When β-cobalt pyroarsenate in C2/m, monoclinic (at 10 GPa) is calculated with r²SCAN, the largest on-site spin moment is 2.639 μ_B.
We ran HLE17 on MnRb2CsO4 in I-4, tetragonal and found that its largest on-site spin moment is 1.770 μ_B.
When FeAs2O in Pmc21 (-1.2% uniaxial strain along [100]) is calculated with HSE06+D3(BJ), the largest on-site spin moment is 3.507 μ_B.
We ran HSE06 on FePdCu2 in P4mm and found that its largest on-site spin moment is 3.434 μ_B.